missing O atom with H added, near the boundary of amorphous ZrO₂ on amorphous Al₂O₃ (depth in a-Al₂O₃ = 1.9 Å, relative to interface 1) was studied in r2SCAN meta-GGA (remark: one site in one model; a metastable level in HSE06; the passivant doesn't stay bonded at the defect; the same calculation in HSE06 missed its lab check), where its defect level (+2/+1) above E_V of a-ZrO₂ equals 0.95 eV.